Task: estimate the MACE-MPA-0 (machine-learned potential) result for O at the N position (ON) (next to 1 Al and 3 Ga) in Al1 Ga3 N3 P1 (space group P3m1, #156) (1-in-12 replacement).
Answer: substitution energy -1.89 eV

Q: What does DFT (LDA) give for a neutral Si vacancy (VSi) in Ge1 Si1 (space group Pmma, #51) (+3% biaxial strain in the (010) plane (cubic {110}), 32-atom supercell) (remark: doubtful)?
A: The net spin moment of the cell is 0.312 μB and the largest spin moment on one atom is 0.111 μB.

Q: What does r²SCAN+D3(BJ) give for a sheet of Pt4Tl2Bi3I3 (space group Cm) (2 layers)?
A: The mean distance to the nearest neighbour is 2.754 Å, the height between the outermost atoms is 9.553 Å and the mean spacing of the layers is 6.100 Å.

Task: estimate the DFT-r2SCAN result for the (010) surface of Hf2TiMoC4 (space group C2/m) (6.3 Å film) (remark: doubtful: it includes the strain energy of another functional's geometry).
Answer: surface energy 3.28 J/m²

Task: estimate the DFT-PBEsol result for a (101) surface slab of Si1 Ta2 (film thickness ~10 Å).
Answer: calculated band gap 0.00 eV

Task: estimate the DFT-PBEsol result for Ge2 Si2 Ti1 V1 (space group F222, #22).
Answer: lattice constant a 4.768 Å, lattice constant b 8.226 Å, lattice constant c 8.531 Å, density 5.960 g/cm³, mean distance to the nearest neighbour 2.532 Å and shortest distance between two atoms 2.526 Å

Task: estimate the DFT-PBE result for a neutral Zr-on-Nb antisite in ZrNbF6 (space group Fm-3m) (32-atom cell).
Answer: density of states within about 0.4 eV of the Fermi level 0.773 states/eV per atom

Task: estimate the PBE+D3 result for wurtzite AlP(11-20) surface (space group P6₃mc, #186) (9.7 Å thin film).
Answer: ionization potential 5.69 eV

Task: estimate the DFT-r2SCAN result for the (110) surface of Co2FeSi (space group Fm-3m) (7.8 Å film).
Answer: work function 4.87 eV

Q: What does DFT-PBE give for B2 CoFe(110) surface (11.9 Å thin film) (remark: doubtful: it includes the strain energy of another functional's geometry)?
A: The surface energy is 2.26 J/m².

Task: estimate the DFT-PBE result for Co1 Fe2 Ni1 (space group Pmmm, #47).
Answer: density of states within about 0.2 eV of the Fermi level 1.002 states/eV per atom, mean Fermi velocity 2.995 10⁵ m/s, spin polarisation near the Fermi level -63.72 % and largest spin moment on one atom 2.606 μB

Task: estimate the DFT-PBEsol result for Al1 N2 Sc1(11-20) surface (space group R-3m, #166) (6.0 Å thin film).
Answer: surface energy 2.65 J/m²

Q: What does PBE0@PBE give for a neutral Sn vacancy (VSn) (site 1 of 2) in Bi1 Na1 O6 Sn2 (space group R3, #146) (30-atom host supercell)?
A: The calculated gap between filled and empty levels is 2.066 eV.

Q: What does DFT-HSE06 give for the neutral O self-interstitial (Oᵢ) in B1 MgO (54-atom host supercell)?
A: The calculated widest gap near the Fermi level is 5.809 eV and the calculated gap between filled and empty levels is 5.809 eV.
Experimentally, undoped MgO (rock-salt, Fm-3m) has a band gap of 7.8 eV (approximate).

Task: estimate the RPBE result for a (001) surface slab of Ag2 In5 (t_film ≈ 7 Å, surface ∥ parent {210}_cubic).
Answer: calculated band gap 0.00 eV

Task: estimate the DFT-PBE result for Ga substituting for Si (next to 4 Co) in Co2NiSi6 (space group P-3m1) (1 in 24).
Answer: lattice constant a 3.801 Å, lattice constant c 9.376 Å, mean distance from the doped site to its 4 nearest neighbours 2.408 Å and change in volume per atom 0.833 %

Q: What does DFT-PBE give for a (0001)-oriented surface of akimotoite (MgSiO₃) (space group R-3, #148) (13.7 Å thin film)?
A: The electron affinity is 1.06 eV.

Task: estimate the DFT-PBE result for In3 O6 Ti1 (space group R3, #146).
Answer: volume 12.8 Å³ per atom

Task: estimate the r²SCAN+SOC result for a neutral Zn antisite on the Pt site (ZnPt) in Ag1 Pt2 Zn1 (space group P4/mmm, #123) (32-atom host supercell).
Answer: density of states within about 0.4 eV of the Fermi level 0.366 states/eV per atom

Q: What does MEAM (force field) give for Cu4 Pt1(10-11) surface (space group R-3m, #166) (9.1 Å thin film)?
A: The surface energy is 1.43 J/m².

Task: estimate the DFT-PBEsol result for a neutral Si vacancy (VSi) (site 1 of 2) in Hf1 O8 Si2 Zr1 (space group I-4m2, #119) (36-atom host supercell).
Answer: net spin moment of the cell 3.999 μB and largest spin moment on one atom 0.706 μB

Q: What does DFT-PBEsol give for β-NiAs₂(100) surface (4.7 Å thin film)?
A: The surface energy is 1.58 J/m².

Q: What does DFT-PBE give for the (001) surface of rock-salt MgS (space group Fm-3m) (13.1 Å film)?
A: The mean distance to the nearest neighbour is 2.570 Å, the distance between the film's outermost nuclei is 10.60 Å and the shortest distance between two atoms is 2.509 Å.

Q: What does DFT-PBE give for FeB-type TiSi(001) surface (space group Pnma, #62) (5.0 Å thin film)?
A: The mean distance to the nearest neighbour is 2.472 Å, the distance between the film's outermost nuclei is 4.347 Å and the shortest distance between two atoms is 2.386 Å.